Relaxed structures from a DFT study of the reaction Mo(CO)6 → Mo(CO)5* + CO* (dissociative adsorption) on bare Ir(111)

They can include metastable forms and reference structures, such as a clean host or a free molecule. Learned potentials proposed many of the starting structures, and made any amorphous part.

A slab (C6Ir64MoO6), relaxed in r2SCAN+rVV10 with the first 32 atoms held:
77
Lattice="10.8437 0 0 -5.4218 9.3909 0 0 0 27.5" pbc="T T F"
Ir 0 1.565 6
Ir 2.711 1.565 6
Ir 5.422 1.565 6
Ir 8.133 1.565 6
Ir -1.355 3.913 6
Ir 1.355 3.913 6
Ir 4.066 3.913 6
Ir 6.777 3.913 6
Ir -2.711 6.261 6
Ir 0 6.261 6
Ir 2.711 6.261 6
Ir 5.422 6.261 6
Ir -4.066 8.608 6
Ir -1.355 8.608 6
Ir 1.355 8.608 6
Ir 4.066 8.608 6
Ir 1.355 0.783 8.213
Ir 4.066 0.783 8.213
Ir 6.777 0.783 8.213
Ir 9.488 0.783 8.213
Ir 0 3.13 8.213
Ir 2.711 3.13 8.213
Ir 5.422 3.13 8.213
Ir 8.133 3.13 8.213
Ir -1.356 5.478 8.213
Ir 1.355 5.478 8.213
Ir 4.066 5.478 8.213
Ir 6.777 5.478 8.213
Ir -2.711 7.826 8.213
Ir 0 7.826 8.213
Ir 2.711 7.826 8.213
Ir 5.422 7.826 8.213
Ir 2.714 0.003 10.376
Ir 10.836 0.005 10.378
Ir 6.776 2.348 10.375
Ir -1.348 2.363 10.384
Ir 1.353 2.367 10.394
Ir 4.057 2.359 10.381
Ir -2.698 4.698 10.381
Ir 0.017 4.709 10.439
Ir 2.695 4.705 10.427
Ir 5.407 4.698 10.381
Ir -1.343 7.036 10.394
Ir 1.352 7.021 10.439
Ir 4.049 7.036 10.394
Ir 6.776 7.039 10.376
Ir 0.005 9.378 10.381
Ir 2.701 9.377 10.384
Ir -0.022 1.539 12.541
Ir 2.732 1.538 12.538
Ir -2.751 6.256 12.544
Ir 5.456 6.256 12.537
Ir -4.068 8.609 12.548
Ir -1.371 8.645 12.544
Ir 4.078 8.64 12.541
Ir 5.43 1.569 12.557
Ir 8.125 1.57 12.557
Ir -1.391 3.889 12.563
Ir 4.105 3.891 12.562
Ir 6.778 3.904 12.557
Ir 1.358 8.651 12.563
Ir 1.353 3.862 12.795
Ir 2.754 6.288 12.793
Ir -0.046 6.287 12.856
C 1.415 3.191 14.64
C 3.368 6.566 14.641
C -0.701 6.665 14.558
Mo 1.539 5.376 15.132
O 1.392 2.202 15.272
O 4.218 7.08 15.267
O -1.337 7.033 15.455
C 2.94 4.565 16.261
C 0.183 4.652 16.436
C 1.489 6.917 16.429
O 3.768 4.085 16.89
O -0.565 4.25 17.197
O 1.463 7.771 17.185

A slab (C6Ir64MoO6), relaxed in r2SCAN+rVV10 with the first 32 atoms held:
77
Lattice="10.8437 0 0 -5.4218 9.3909 0 0 0 27.5" pbc="T T F"
Ir 0 1.565 6
Ir 2.711 1.565 6
Ir 5.422 1.565 6
Ir 8.133 1.565 6
Ir -1.355 3.913 6
Ir 1.355 3.913 6
Ir 4.066 3.913 6
Ir 6.777 3.913 6
Ir -2.711 6.261 6
Ir 0 6.261 6
Ir 2.711 6.261 6
Ir 5.422 6.261 6
Ir -4.066 8.608 6
Ir -1.355 8.608 6
Ir 1.355 8.608 6
Ir 4.066 8.608 6
Ir 1.355 0.783 8.213
Ir 4.066 0.783 8.213
Ir 6.777 0.783 8.213
Ir 9.488 0.783 8.213
Ir 0 3.13 8.213
Ir 2.711 3.13 8.213
Ir 5.422 3.13 8.213
Ir 8.133 3.13 8.213
Ir -1.356 5.478 8.213
Ir 1.355 5.478 8.213
Ir 4.066 5.478 8.213
Ir 6.777 5.478 8.213
Ir -2.711 7.826 8.213
Ir 0 7.826 8.213
Ir 2.711 7.826 8.213
Ir 5.422 7.826 8.213
Ir 2.706 0.017 10.381
Ir 5.419 0.002 10.38
Ir 10.839 0.003 10.383
Ir -1.351 2.353 10.373
Ir 1.364 2.377 10.41
Ir 4.055 2.37 10.401
Ir 6.766 2.354 10.375
Ir 0.026 4.693 10.408
Ir 2.724 4.688 10.437
Ir 5.397 4.694 10.401
Ir 8.13 4.697 10.38
Ir -1.347 7.038 10.38
Ir 1.371 7.021 10.408
Ir 4.045 7.021 10.409
Ir 6.76 7.039 10.381
Ir 2.708 9.384 10.373
Ir -0.017 1.533 12.544
Ir 5.437 1.53 12.544
Ir 8.133 1.565 12.549
Ir -1.399 3.918 12.54
Ir 6.815 3.918 12.545
Ir 1.329 8.644 12.539
Ir 4.086 8.64 12.544
Ir 2.704 1.521 12.559
Ir -2.713 6.271 12.558
Ir -0.043 6.285 12.556
Ir 5.456 6.288 12.56
Ir -4.06 8.604 12.558
Ir -1.366 8.605 12.558
Ir 1.289 3.876 12.789
Ir 4.112 3.886 12.842
Ir 2.71 6.337 12.786
C 4.789 3.49 14.532
C 0.695 3.62 14.642
C 2.631 6.979 14.643
Mo 2.544 4.797 15.108
O -0.155 3.127 15.286
O 2.631 7.966 15.28
O 5.41 3.127 15.443
C 1.152 5.601 16.255
C 2.601 3.258 16.407
C 3.914 5.521 16.396
O 0.333 6.076 16.898
O 4.67 5.924 17.149
O 2.629 2.406 17.167

A slab (C6Ir64MoO6), relaxed in r2SCAN+rVV10 with the first 32 atoms held:
77
Lattice="10.8437 0 0 -5.4218 9.3909 0 0 0 27.5" pbc="T T F"
Ir 0 1.565 6
Ir 2.711 1.565 6
Ir 5.422 1.565 6
Ir 8.133 1.565 6
Ir -1.356 3.913 6
Ir 1.356 3.913 6
Ir 4.066 3.913 6
Ir 6.777 3.913 6
Ir -2.711 6.261 6
Ir 0 6.261 6
Ir 2.711 6.261 6
Ir 5.422 6.261 6
Ir -4.066 8.608 6
Ir -1.356 8.608 6
Ir 1.356 8.608 6
Ir 4.066 8.608 6
Ir 1.356 0.783 8.214
Ir 4.066 0.783 8.214
Ir 6.777 0.783 8.214
Ir 9.488 0.783 8.214
Ir 0 3.13 8.214
Ir 2.711 3.13 8.214
Ir 5.422 3.13 8.214
Ir 8.133 3.13 8.214
Ir -1.356 5.478 8.214
Ir 1.356 5.478 8.214
Ir 4.066 5.478 8.214
Ir 6.777 5.478 8.214
Ir -2.711 7.826 8.214
Ir 0 7.826 8.214
Ir 2.711 7.826 8.214
Ir 5.422 7.826 8.214
Ir 2.708 0.001 10.393
Ir 5.42 0.002 10.393
Ir 8.13 0.002 10.393
Ir 10.841 0.001 10.394
Ir 1.353 2.349 10.394
Ir 4.064 2.35 10.392
Ir 6.775 2.349 10.394
Ir 9.486 2.349 10.394
Ir -0.002 4.697 10.393
Ir 2.708 4.697 10.394
Ir 5.419 4.697 10.391
Ir 8.13 4.696 10.391
Ir -1.359 7.045 10.392
Ir 1.353 7.044 10.392
Ir 4.065 7.045 10.391
Ir 6.775 7.045 10.394
Ir 0.001 1.565 12.573
Ir 2.713 1.565 12.569
Ir 5.42 1.564 12.569
Ir 8.133 1.565 12.571
Ir -1.356 3.914 12.569
Ir 1.356 3.913 12.57
Ir 4.069 3.912 12.569
Ir 6.778 3.915 12.569
Ir -2.709 6.259 12.569
Ir 0 6.262 12.569
Ir 2.712 6.263 12.569
Ir 5.421 6.259 12.569
Ir -4.065 8.608 12.571
Ir -1.354 8.608 12.569
Ir 1.355 8.607 12.569
Ir 4.067 8.607 12.569
O 8.114 1.573 15.659
O 1.37 3.932 15.655
O -4.066 8.6 15.666
C 0.857 0.08 16.213
C 9.116 1.576 16.209
C 0.865 3.067 16.205
Mo -0.003 1.579 17.326
C 9.998 0.141 18.527
C 1.667 1.581 18.524
C -0.836 3.04 18.506
O 2.591 1.582 19.192
O -1.298 3.848 19.165
O 4.109 8.737 19.2

A slab (C6Ir64MoO6), relaxed in r2SCAN+rVV10 with the first 32 atoms held:
77
Lattice="10.8437 0 0 -5.4218 9.3909 0 0 0 27.5" pbc="T T F"
Ir 0 1.565 6
Ir 2.711 1.565 6
Ir 5.422 1.565 6
Ir 8.133 1.565 6
Ir -1.355 3.913 6
Ir 1.355 3.913 6
Ir 4.066 3.913 6
Ir 6.777 3.913 6
Ir -2.711 6.261 6
Ir 0 6.261 6
Ir 2.711 6.261 6
Ir 5.422 6.261 6
Ir -4.066 8.608 6
Ir -1.355 8.608 6
Ir 1.355 8.608 6
Ir 4.066 8.608 6
Ir 1.355 0.783 8.213
Ir 4.066 0.783 8.213
Ir 6.777 0.783 8.213
Ir 9.488 0.783 8.213
Ir 0 3.13 8.213
Ir 2.711 3.13 8.213
Ir 5.422 3.13 8.213
Ir 8.133 3.13 8.213
Ir -1.356 5.478 8.213
Ir 1.355 5.478 8.213
Ir 4.066 5.478 8.213
Ir 6.777 5.478 8.213
Ir -2.711 7.826 8.213
Ir 0 7.826 8.213
Ir 2.711 7.826 8.213
Ir 5.422 7.826 8.213
Ir 0.004 0.023 10.407
Ir 2.702 0.021 10.407
Ir -1.338 2.337 10.412
Ir 4.045 2.337 10.411
Ir 6.776 2.344 10.387
Ir 1.354 2.364 10.402
Ir -2.705 4.688 10.384
Ir 0.003 4.687 10.38
Ir 2.701 4.687 10.381
Ir 5.409 4.688 10.384
Ir 1.354 7.041 10.382
Ir -4.069 7.051 10.383
Ir -1.354 7.051 10.384
Ir 4.062 7.052 10.383
Ir -0.01 9.384 10.381
Ir 2.715 9.385 10.38
Ir -1.364 8.591 12.55
Ir 5.447 1.559 12.555
Ir 8.107 1.559 12.555
Ir -1.38 3.93 12.562
Ir 1.355 3.928 12.566
Ir 4.092 3.93 12.562
Ir 6.778 3.914 12.563
Ir -2.715 6.248 12.562
Ir -0.032 6.238 12.625
Ir 2.742 6.24 12.625
Ir 5.425 6.247 12.562
Ir -4.067 8.562 12.558
Ir 1.356 8.633 12.636
Ir 4.077 8.591 12.55
Ir -0.034 1.525 12.777
Ir 2.747 1.524 12.774
C 1.356 7.054 14.006
C -0.366 1.281 14.746
C 3.07 1.265 14.75
Mo 1.365 2.638 14.892
O 1.354 7.006 15.191
O 3.832 0.67 15.411
O 9.709 0.708 15.418
C 0.01 3.924 15.71
C 2.728 3.911 15.712
O -0.727 4.638 16.209
O 3.467 4.623 16.209
C 1.356 1.686 16.671
O 1.351 1.099 17.648

A slab (C6Ir64MoO6), relaxed in r2SCAN+rVV10 with the first 32 atoms held:
77
Lattice="10.8437 0 0 -5.4218 9.3909 0 0 0 27.5" pbc="T T F"
Ir 0 1.565 6
Ir 2.711 1.565 6
Ir 5.422 1.565 6
Ir 8.133 1.565 6
Ir -1.355 3.913 6
Ir 1.355 3.913 6
Ir 4.066 3.913 6
Ir 6.777 3.913 6
Ir -2.711 6.261 6
Ir 0 6.261 6
Ir 2.711 6.261 6
Ir 5.422 6.261 6
Ir -4.066 8.608 6
Ir -1.355 8.608 6
Ir 1.355 8.608 6
Ir 4.066 8.608 6
Ir 1.355 0.783 8.213
Ir 4.066 0.783 8.213
Ir 6.777 0.783 8.213
Ir 9.488 0.783 8.213
Ir 0 3.13 8.213
Ir 2.711 3.13 8.213
Ir 5.422 3.13 8.213
Ir 8.133 3.13 8.213
Ir -1.356 5.478 8.213
Ir 1.355 5.478 8.213
Ir 4.066 5.478 8.213
Ir 6.777 5.478 8.213
Ir -2.711 7.826 8.213
Ir 0 7.826 8.213
Ir 2.711 7.826 8.213
Ir 5.422 7.826 8.213
Ir -0.007 0.014 10.385
Ir 2.715 0.001 10.382
Ir 8.125 0.004 10.388
Ir -1.36 2.373 10.411
Ir 1.348 2.359 10.382
Ir 4.061 2.351 10.382
Ir 6.772 2.36 10.38
Ir -2.692 4.693 10.409
Ir 0.011 4.689 10.401
Ir 2.697 4.695 10.383
Ir 5.423 4.691 10.382
Ir -4.064 7.042 10.384
Ir -1.344 7.029 10.408
Ir 1.332 7.034 10.411
Ir 4.05 7.041 10.385
Ir -0.013 9.39 10.38
Ir 6.768 3.931 12.55
Ir -1.376 8.607 12.55
Ir 0 1.535 12.562
Ir 2.676 1.548 12.625
Ir 8.113 1.545 12.555
Ir 5.441 1.554 12.634
Ir 1.366 3.906 12.567
Ir 4.064 3.952 12.624
Ir -2.751 6.284 12.557
Ir 2.737 6.275 12.562
Ir 5.412 6.269 12.562
Ir -4.078 8.613 12.562
Ir 1.364 8.636 12.555
Ir 4.068 8.607 12.562
Ir -1.406 3.9 12.779
Ir -0.014 6.312 12.775
C 4.071 2.343 14.004
C -1.79 3.734 14.746
C -0.068 6.73 14.748
Mo 0.246 4.562 14.894
O 4.029 2.37 15.19
O 8.171 3.353 15.415
O -0.187 7.689 15.409
C 0.682 2.748 15.717
C 2.032 5.097 15.717
O 0.931 1.754 16.217
O 3.018 5.378 16.216
C -0.589 5.039 16.667
O -1.103 5.335 17.641

A slab (C6Ir64MoO6), relaxed in r2SCAN+rVV10 with the first 32 atoms held:
77
Lattice="10.8437 0 0 -5.4218 9.3909 0 0 0 27.5" pbc="T T F"
Ir 0 1.565 6
Ir 2.711 1.565 6
Ir 5.422 1.565 6
Ir 8.133 1.565 6
Ir -1.355 3.913 6
Ir 1.355 3.913 6
Ir 4.066 3.913 6
Ir 6.777 3.913 6
Ir -2.711 6.261 6
Ir 0 6.261 6
Ir 2.711 6.261 6
Ir 5.422 6.261 6
Ir -4.066 8.608 6
Ir -1.355 8.608 6
Ir 1.355 8.608 6
Ir 4.066 8.608 6
Ir 1.355 0.783 8.213
Ir 4.066 0.783 8.213
Ir 6.777 0.783 8.213
Ir 9.488 0.783 8.213
Ir 0 3.13 8.213
Ir 2.711 3.13 8.213
Ir 5.422 3.13 8.213
Ir 8.133 3.13 8.213
Ir -1.356 5.478 8.213
Ir 1.355 5.478 8.213
Ir 4.066 5.478 8.213
Ir 6.777 5.478 8.213
Ir -2.711 7.826 8.213
Ir 0 7.826 8.213
Ir 2.711 7.826 8.213
Ir 5.422 7.826 8.213
Ir 0.003 0.024 10.408
Ir 2.702 0.021 10.407
Ir -1.338 2.337 10.412
Ir 4.044 2.337 10.412
Ir 6.776 2.344 10.388
Ir 1.354 2.364 10.402
Ir -2.705 4.688 10.384
Ir 0.003 4.687 10.38
Ir 2.7 4.687 10.382
Ir 5.409 4.688 10.384
Ir 1.354 7.041 10.382
Ir -4.069 7.052 10.384
Ir -1.354 7.051 10.384
Ir 4.062 7.052 10.383
Ir -0.01 9.384 10.381
Ir 2.715 9.385 10.38
Ir -1.364 8.591 12.55
Ir 5.448 1.559 12.555
Ir 8.107 1.559 12.555
Ir -1.381 3.93 12.561
Ir 1.355 3.928 12.567
Ir 4.093 3.93 12.562
Ir 6.778 3.914 12.563
Ir -2.715 6.248 12.562
Ir -0.032 6.238 12.625
Ir 2.743 6.24 12.624
Ir 5.425 6.247 12.562
Ir -4.067 8.562 12.558
Ir 1.356 8.633 12.636
Ir 4.077 8.591 12.551
Ir -0.034 1.526 12.781
Ir 2.749 1.523 12.773
C 1.353 7.053 14.006
C -0.374 1.292 14.744
C 3.075 1.263 14.752
Mo 1.375 2.636 14.892
O 1.355 7.006 15.191
O 3.84 0.665 15.407
O 9.695 0.735 15.423
C 0.025 3.927 15.712
C 2.738 3.908 15.71
O -0.707 4.643 16.211
O 3.478 4.618 16.209
C 1.357 1.68 16.669
O 1.346 1.091 17.645

A slab (C6Ir64MoO6), relaxed in r2SCAN+rVV10 with the first 32 atoms held:
77
Lattice="10.8437 0 0 -5.4218 9.3909 0 0 0 27.5" pbc="T T F"
Ir 0 1.565 6
Ir 2.711 1.565 6
Ir 5.422 1.565 6
Ir 8.133 1.565 6
Ir -1.356 3.913 6
Ir 1.356 3.913 6
Ir 4.066 3.913 6
Ir 6.777 3.913 6
Ir -2.711 6.261 6
Ir 0 6.261 6
Ir 2.711 6.261 6
Ir 5.422 6.261 6
Ir -4.066 8.608 6
Ir -1.356 8.608 6
Ir 1.356 8.608 6
Ir 4.066 8.608 6
Ir 1.356 0.783 8.214
Ir 4.066 0.783 8.214
Ir 6.777 0.783 8.214
Ir 9.488 0.783 8.214
Ir 0 3.13 8.214
Ir 2.711 3.13 8.214
Ir 5.422 3.13 8.214
Ir 8.133 3.13 8.214
Ir -1.356 5.478 8.214
Ir 1.356 5.478 8.214
Ir 4.066 5.478 8.214
Ir 6.777 5.478 8.214
Ir -2.711 7.826 8.214
Ir 0 7.826 8.214
Ir 2.711 7.826 8.214
Ir 5.422 7.826 8.214
Ir 2.712 0.015 10.384
Ir 5.424 0.003 10.388
Ir 8.14 0 10.38
Ir 10.834 0 10.384
Ir -1.354 2.35 10.382
Ir 1.358 2.36 10.381
Ir 4.065 2.372 10.412
Ir 6.779 2.36 10.382
Ir 0.01 4.696 10.381
Ir 2.697 4.689 10.403
Ir 5.399 4.693 10.408
Ir 8.126 4.691 10.385
Ir -1.346 7.042 10.384
Ir 1.374 7.034 10.412
Ir 4.048 7.028 10.408
Ir 6.768 7.041 10.384
Ir 0.034 1.549 12.626
Ir 2.709 1.534 12.562
Ir 5.44 1.547 12.556
Ir 8.112 1.553 12.636
Ir 1.343 3.905 12.567
Ir 6.787 3.929 12.551
Ir -1.353 3.952 12.626
Ir -2.702 6.27 12.562
Ir -0.027 6.274 12.562
Ir 5.462 6.285 12.559
Ir -4.053 8.612 12.563
Ir -1.356 8.607 12.563
Ir 1.347 8.635 12.555
Ir 4.087 8.609 12.551
Ir 4.119 3.902 12.777
Ir 2.728 6.311 12.776
C 9.479 2.347 14.006
C 4.501 3.746 14.747
C 2.77 6.727 14.747
Mo 2.459 4.555 14.891
O -1.326 2.369 15.191
O 5.389 3.376 15.415
O 2.883 7.683 15.413
C 2.029 2.736 15.705
C 0.674 5.088 15.717
O 1.782 1.74 16.204
O -0.31 5.37 16.218
C 3.291 5.033 16.668
O 3.802 5.327 17.643

A slab (C6Ir64MoO6), relaxed in r2SCAN+rVV10 with the first 32 atoms held:
77
Lattice="10.8437 0 0 -5.4218 9.3909 0 0 0 25" pbc="T T F"
Ir 0 1.565 6
Ir 2.711 1.565 6
Ir 5.422 1.565 6
Ir 8.133 1.565 6
Ir -1.355 3.913 6
Ir 1.355 3.913 6
Ir 4.066 3.913 6
Ir 6.777 3.913 6
Ir -2.711 6.261 6
Ir 0 6.261 6
Ir 2.711 6.261 6
Ir 5.422 6.261 6
Ir -4.066 8.608 6
Ir -1.355 8.608 6
Ir 1.355 8.608 6
Ir 4.066 8.608 6
Ir 1.355 0.783 8.213
Ir 4.066 0.783 8.213
Ir 6.777 0.783 8.213
Ir 9.488 0.783 8.213
Ir 0 3.13 8.213
Ir 2.711 3.13 8.213
Ir 5.422 3.13 8.213
Ir 8.133 3.13 8.213
Ir -1.356 5.478 8.213
Ir 1.355 5.478 8.213
Ir 4.066 5.478 8.213
Ir 6.777 5.478 8.213
Ir -2.711 7.826 8.213
Ir 0 7.826 8.213
Ir 2.711 7.826 8.213
Ir 5.422 7.826 8.213
Ir 2.714 0.003 10.376
Ir 10.836 0.005 10.378
Ir 6.776 2.348 10.375
Ir -1.348 2.363 10.384
Ir 1.353 2.367 10.394
Ir 4.057 2.359 10.381
Ir -2.698 4.698 10.381
Ir 0.018 4.709 10.439
Ir 2.695 4.705 10.427
Ir 5.407 4.698 10.381
Ir -1.343 7.036 10.394
Ir 1.352 7.021 10.439
Ir 4.049 7.036 10.394
Ir 6.776 7.039 10.376
Ir 0.005 9.378 10.381
Ir 2.701 9.377 10.384
Ir -0.022 1.539 12.541
Ir 2.732 1.538 12.538
Ir -2.751 6.256 12.544
Ir 5.456 6.256 12.537
Ir -4.068 8.609 12.548
Ir -1.371 8.645 12.544
Ir 4.078 8.64 12.541
Ir 5.43 1.569 12.557
Ir 8.125 1.57 12.557
Ir -1.391 3.889 12.563
Ir 4.105 3.891 12.562
Ir 6.778 3.904 12.557
Ir 1.358 8.651 12.563
Ir 1.353 3.862 12.795
Ir 2.754 6.288 12.793
Ir -0.046 6.287 12.856
C 1.416 3.191 14.64
C 3.368 6.566 14.641
C -0.701 6.666 14.557
Mo 1.538 5.376 15.132
O 1.392 2.202 15.272
O 4.218 7.079 15.267
O -1.337 7.033 15.455
C 2.94 4.565 16.261
C 0.183 4.652 16.436
C 1.488 6.917 16.429
O 3.768 4.085 16.891
O -0.566 4.25 17.197
O 1.462 7.771 17.185

A slab (C6Ir64MoO6), relaxed in r2SCAN+rVV10 with the first 32 atoms held:
77
Lattice="10.8437 0 0 -5.4218 9.3909 0 0 0 25" pbc="T T F"
Ir 0 1.565 6
Ir 2.711 1.565 6
Ir 5.422 1.565 6
Ir 8.133 1.565 6
Ir -1.355 3.913 6
Ir 1.355 3.913 6
Ir 4.066 3.913 6
Ir 6.777 3.913 6
Ir -2.711 6.261 6
Ir 0 6.261 6
Ir 2.711 6.261 6
Ir 5.422 6.261 6
Ir -4.066 8.608 6
Ir -1.355 8.608 6
Ir 1.355 8.608 6
Ir 4.066 8.608 6
Ir 1.355 0.783 8.213
Ir 4.066 0.783 8.213
Ir 6.777 0.783 8.213
Ir 9.488 0.783 8.213
Ir 0 3.13 8.213
Ir 2.711 3.13 8.213
Ir 5.422 3.13 8.213
Ir 8.133 3.13 8.213
Ir -1.356 5.478 8.213
Ir 1.355 5.478 8.213
Ir 4.066 5.478 8.213
Ir 6.777 5.478 8.213
Ir -2.711 7.826 8.213
Ir 0 7.826 8.213
Ir 2.711 7.826 8.213
Ir 5.422 7.826 8.213
Ir 2.706 0.017 10.381
Ir 5.419 0.002 10.38
Ir 10.839 0.003 10.383
Ir -1.351 2.353 10.373
Ir 1.364 2.377 10.41
Ir 4.055 2.37 10.401
Ir 6.766 2.354 10.375
Ir 0.026 4.693 10.408
Ir 2.724 4.688 10.437
Ir 5.397 4.694 10.401
Ir 8.13 4.697 10.38
Ir -1.347 7.038 10.38
Ir 1.371 7.021 10.408
Ir 4.045 7.021 10.409
Ir 6.76 7.039 10.381
Ir 2.708 9.384 10.373
Ir -0.017 1.533 12.544
Ir 5.437 1.53 12.544
Ir 8.133 1.565 12.549
Ir -1.399 3.918 12.54
Ir 6.815 3.918 12.545
Ir 1.329 8.644 12.54
Ir 4.085 8.64 12.544
Ir 2.704 1.521 12.559
Ir -2.713 6.271 12.558
Ir -0.043 6.285 12.556
Ir 5.456 6.289 12.56
Ir -4.06 8.604 12.558
Ir -1.366 8.605 12.558
Ir 1.289 3.876 12.789
Ir 4.112 3.886 12.842
Ir 2.71 6.337 12.786
C 4.789 3.49 14.532
C 0.695 3.621 14.642
C 2.63 6.978 14.643
Mo 2.545 4.796 15.108
O -0.156 3.129 15.286
O 2.629 7.965 15.281
O 5.411 3.127 15.442
C 1.154 5.599 16.256
C 2.602 3.256 16.406
C 3.915 5.52 16.396
O 0.335 6.074 16.9
O 4.671 5.923 17.149
O 2.631 2.404 17.165

A slab (C6Ir64MoO6), relaxed in r2SCAN+rVV10 with the first 32 atoms held:
77
Lattice="10.8437 0 0 -5.4218 9.3909 0 0 0 25" pbc="T T F"
Ir 0 1.565 6
Ir 2.711 1.565 6
Ir 5.422 1.565 6
Ir 8.133 1.565 6
Ir -1.356 3.913 6
Ir 1.356 3.913 6
Ir 4.066 3.913 6
Ir 6.777 3.913 6
Ir -2.711 6.261 6
Ir 0 6.261 6
Ir 2.711 6.261 6
Ir 5.422 6.261 6
Ir -4.066 8.608 6
Ir -1.356 8.608 6
Ir 1.356 8.608 6
Ir 4.066 8.608 6
Ir 1.356 0.783 8.214
Ir 4.066 0.783 8.214
Ir 6.777 0.783 8.214
Ir 9.488 0.783 8.214
Ir 0 3.13 8.214
Ir 2.711 3.13 8.214
Ir 5.422 3.13 8.214
Ir 8.133 3.13 8.214
Ir -1.356 5.478 8.214
Ir 1.356 5.478 8.214
Ir 4.066 5.478 8.214
Ir 6.777 5.478 8.214
Ir -2.711 7.826 8.214
Ir 0 7.826 8.214
Ir 2.711 7.826 8.214
Ir 5.422 7.826 8.214
Ir 2.708 0.001 10.393
Ir 5.42 0.002 10.393
Ir 8.13 0.002 10.393
Ir 10.841 0.001 10.394
Ir 1.353 2.349 10.394
Ir 4.064 2.35 10.392
Ir 6.775 2.349 10.394
Ir 9.486 2.349 10.394
Ir -0.002 4.697 10.393
Ir 2.708 4.697 10.394
Ir 5.419 4.697 10.391
Ir 8.13 4.696 10.391
Ir -1.359 7.045 10.392
Ir 1.353 7.044 10.392
Ir 4.065 7.045 10.391
Ir 6.775 7.045 10.394
Ir 0.001 1.565 12.573
Ir 2.713 1.565 12.569
Ir 5.42 1.564 12.569
Ir 8.133 1.565 12.571
Ir -1.356 3.914 12.569
Ir 1.356 3.913 12.57
Ir 4.069 3.912 12.569
Ir 6.778 3.914 12.569
Ir -2.709 6.259 12.569
Ir 0 6.262 12.569
Ir 2.712 6.263 12.569
Ir 5.421 6.259 12.569
Ir -4.065 8.608 12.571
Ir -1.354 8.608 12.569
Ir 1.355 8.607 12.569
Ir 4.067 8.607 12.569
O 8.114 1.573 15.66
O 1.37 3.931 15.656
O -4.066 8.599 15.667
C 0.857 0.079 16.214
C 9.116 1.575 16.209
C 0.865 3.066 16.206
Mo -0.003 1.579 17.327
C 9.998 0.14 18.528
C 1.667 1.58 18.525
C -0.837 3.039 18.507
O 2.591 1.581 19.193
O -1.298 3.847 19.167
O 4.109 8.736 19.201

A slab (C6Ir64MoO6), relaxed in r2SCAN+rVV10 with the first 32 atoms held:
77
Lattice="10.8437 0 0 -5.4218 9.3909 0 0 0 25" pbc="T T F"
Ir 0 1.565 6
Ir 2.711 1.565 6
Ir 5.422 1.565 6
Ir 8.133 1.565 6
Ir -1.355 3.913 6
Ir 1.355 3.913 6
Ir 4.066 3.913 6
Ir 6.777 3.913 6
Ir -2.711 6.261 6
Ir 0 6.261 6
Ir 2.711 6.261 6
Ir 5.422 6.261 6
Ir -4.066 8.608 6
Ir -1.355 8.608 6
Ir 1.355 8.608 6
Ir 4.066 8.608 6
Ir 1.355 0.783 8.213
Ir 4.066 0.783 8.213
Ir 6.777 0.783 8.213
Ir 9.488 0.783 8.213
Ir 0 3.13 8.213
Ir 2.711 3.13 8.213
Ir 5.422 3.13 8.213
Ir 8.133 3.13 8.213
Ir -1.356 5.478 8.213
Ir 1.355 5.478 8.213
Ir 4.066 5.478 8.213
Ir 6.777 5.478 8.213
Ir -2.711 7.826 8.213
Ir 0 7.826 8.213
Ir 2.711 7.826 8.213
Ir 5.422 7.826 8.213
Ir 0.004 0.023 10.407
Ir 2.702 0.021 10.407
Ir -1.338 2.337 10.412
Ir 4.045 2.337 10.411
Ir 6.776 2.344 10.387
Ir 1.354 2.364 10.402
Ir -2.705 4.688 10.384
Ir 0.003 4.687 10.38
Ir 2.701 4.687 10.381
Ir 5.409 4.688 10.384
Ir 1.354 7.041 10.382
Ir -4.069 7.051 10.383
Ir -1.354 7.051 10.384
Ir 4.062 7.052 10.383
Ir -0.01 9.384 10.381
Ir 2.715 9.385 10.38
Ir -1.364 8.591 12.55
Ir 5.447 1.559 12.555
Ir 8.107 1.559 12.555
Ir -1.38 3.93 12.562
Ir 1.355 3.928 12.566
Ir 4.092 3.93 12.563
Ir 6.778 3.914 12.563
Ir -2.714 6.248 12.562
Ir -0.032 6.238 12.625
Ir 2.742 6.24 12.625
Ir 5.425 6.247 12.562
Ir -4.067 8.562 12.558
Ir 1.356 8.633 12.636
Ir 4.077 8.591 12.55
Ir -0.034 1.525 12.777
Ir 2.747 1.524 12.774
C 1.356 7.054 14.006
C -0.366 1.281 14.746
C 3.07 1.265 14.75
Mo 1.365 2.638 14.892
O 1.354 7.006 15.191
O 3.832 0.67 15.411
O 9.709 0.708 15.418
C 0.009 3.924 15.71
C 2.728 3.911 15.712
O -0.727 4.638 16.209
O 3.467 4.623 16.209
C 1.356 1.686 16.671
O 1.351 1.099 17.648
